Q: What does r2SCAN meta-GGA give for Hf3Rh2Pd [Cmmm]?
A: The interband ε2 at 3 eV is 6.6 and the interband ε2 at 5 eV is 13.

Q: What does r2SCAN meta-GGA give for triclinic Ag4Al5 [#2]?
A: The interband ε2 at 0.5 eV is 144, the interband ε2 at 0.75 eV is 90, the interband ε2 at 1 eV is 63, the interband ε2 at 1.25 eV is 48, the interband ε2 at 1.5 eV is 39 and the interband ε2 at 2 eV is 21.

Task: estimate the r2SCAN meta-GGA result for Sc4Pd3Au2 [C2/m].
Answer: interband ε2 at 0.5 eV 95, interband ε2 at 0.75 eV 48, interband ε2 at 1 eV 25, interband ε2 at 1.25 eV 17, interband ε2 at 1.5 eV 15 and interband ε2 at 2 eV 9.2

Task: estimate the r²SCAN+rVV10 result for rhombohedral CsTa4S8 [#166].
Answer: interband ε2 at 0.5 eV 3.4, interband ε2 at 0.75 eV 7.3, interband ε2 at 1 eV 3.8, interband ε2 at 1.25 eV 4.2, interband ε2 at 1.5 eV 5.7 and interband ε2 at 2 eV 2.1

Q: What does r2SCAN meta-GGA give for Sc3Te [P4/mmm]?
A: The interband ε2 at 3 eV is 11 and the interband ε2 at 5 eV is 7.6.

Q: What does r2SCAN meta-GGA give for monoclinic BiMg2O4 [#12]?
A: The interband ε2 at 3 eV is 2.2 and the interband ε2 at 5 eV is 1.6.

Task: estimate the r2SCAN meta-GGA result for tetragonal Hf3Fe2Ir [#123].
Answer: interband ε2 at 0.5 eV 48, interband ε2 at 0.75 eV 31, interband ε2 at 1 eV 25, interband ε2 at 1.25 eV 21, interband ε2 at 1.5 eV 20 and interband ε2 at 2 eV 19

Task: estimate the r2SCAN meta-GGA result for tetragonal Mg2Rh5InSi2 [#127].
Answer: interband ε2 at 0.5 eV 49, interband ε2 at 0.75 eV 43, interband ε2 at 1 eV 33, interband ε2 at 1.25 eV 25, interband ε2 at 1.5 eV 20 and interband ε2 at 2 eV 16